Simulation summary

orthorhombic Ga2AlSbAs2 (Imm2) by MACE-MPA-0+D3(BJ) (machine-learned potential) -> lowest zone-center optical phonon frequency (negative if imaginary) 62.73 1/cm
Ta2Se3S, sheet by DFT (PBE) -> lowest zone-center optical phonon frequency (negative if imaginary) 83.43 1/cm
CdS, atomically thin sheet by DFT (PBEsol) -> lowest zone-center optical phonon frequency (negative if imaginary) 59.66 1/cm
cubic ordered Al0.75In0.25N (P-43m), under 1.5 GPa by DFT (PBE) -> lowest zone-center optical phonon frequency (negative if imaginary) 192.6 1/cm
hexagonal InP (P6_3mc), same cell size and shape as InAs by PET-OMat-S (machine-learned potential) -> lowest zone-center optical phonon frequency (negative if imaginary) 58.75 1/cm
orthorhombic Ta2CSi (Pmmn) by PET-MAD-S 1.6 (machine-learned potential) -> lowest zone-center optical phonon frequency (negative if imaginary) -89.58 1/cm
orthorhombic NaAuSe (Cmme) by DFT (PBE) -> lowest zone-center optical phonon frequency (negative if imaginary) -87.95 1/cm
monoclinic ordered Y2Al0.5Ga0.5N3 (Cm) by SevenNet-l3i5 (machine-learned potential) -> lowest zone-center optical phonon frequency (negative if imaginary) 85.22 1/cm
beta-Sn3N4 (P6_3/m) by DFT (PBE) -> lowest zone-center optical phonon frequency (negative if imaginary) 56.39 1/cm
Zn2PI (R3m), at 1.5 GPa by DFT (PBEsol) -> lowest zone-center optical phonon frequency (negative if imaginary) 46.46 1/cm
cuprite (Cu2O), [001]–[110] shear strain: +3% by DFT (PBE) -> lowest zone-center optical phonon frequency (negative if imaginary) 68.86 1/cm
trigonal ordered Cd0.25Mg0.75S0.75Te0.25 (P3m1) by DFT (PBEsol) -> lowest zone-center optical phonon frequency (negative if imaginary) 33.10 1/cm
wurtzite InN, -1.2% equibiaxial strain in (0001) by DFT (PBEsol) -> lowest zone-center optical phonon frequency (negative if imaginary) 70.59 1/cm
HfV2GeO8 (P-4m2) by SevenNet-l3i5 (machine-learned potential) -> lowest zone-center optical phonon frequency (negative if imaginary) -88.39 1/cm
Co7Pd3 (P3m1) by PET-OMat-S (machine-learned potential) -> lowest zone-center optical phonon frequency (negative if imaginary) 41.33 1/cm
orthorhombic HfCoSi2 (Pmma) by SevenNet-l3i5 (machine-learned potential) -> lowest zone-center optical phonon frequency (negative if imaginary) 68.71 1/cm
tetragonal ordered In0.5Ga0.5P0.5As0.5 (P-4m2), -3.6% equibiaxial strain in (110) by GFN1-xTB (tight binding) -> lowest zone-center optical phonon frequency (negative if imaginary) 26.11 1/cm
orthorhombic GaBAsSb (Pmm2) by PET-OMat-S (machine-learned potential) -> lowest zone-center optical phonon frequency (negative if imaginary) 86.58 1/cm
PrAlO2S (P4/mmm) by PET-OMat-S (machine-learned potential) -> lowest zone-center optical phonon frequency (negative if imaginary) -204.4 1/cm
orthorhombic ordered Si0.5Sn0.5 (Fmmm) by DFT (PBEsol) -> lowest zone-center optical phonon frequency (negative if imaginary) 66.18 1/cm
InGaSb2 (P3m1) by DFT-LDA -> lowest zone-center optical phonon frequency (negative if imaginary) 32.57 1/cm
trigonal PbGe2Te3 (P-3m1) by PET-MAD-S 1.6 (machine-learned potential) -> lowest zone-center optical phonon frequency (negative if imaginary) -69.97 1/cm
NiSn (Pnma) by DFT (PBEsol) -> lowest zone-center optical phonon frequency (negative if imaginary) 85.44 1/cm
trigonal ordered Sn0.5Si1.5Ge3Pb (P31m), -2.4% equibiaxial strain in (0001) by DFT-LDA -> lowest zone-center optical phonon frequency (negative if imaginary) 43.05 1/cm